Simulation summary

Formula  Space group  Method  Result
La4N2Te3  C2/c  r2SCAN+rVV10  mean Bader charge (La) 1.79 e; mean Bader charge (N) -1.71 e; mean Bader charge (Te) -1.25 e
tetragonal Ga2 In1 Y2  P4/mbm, tetragonal  DFT-r2SCAN  mean Bader charge (Y) 1.56 e; mean Bader charge (In) -0.64 e; mean Bader charge (Ga) -1.24 e